{"compound": "transition state for Si diffusion into Cu(100)", "system": "1.7 Si atoms/nm², between the most stable surface site and the most stable site 2.15–4.3 Å below the surface", "method": "rev-vdW-DF2", "remark": "a whole plane shifted sideways, so it may depend on the slab's size; the saddle leads to a state with a displaced host atom", "height h of Si above the top atoms of the bare surface [angstrom]": -3.89, "Si–Cu NN distance [angstrom]": 2.14, "net charge on silicon (Bader partitioning) [e]": 0.56}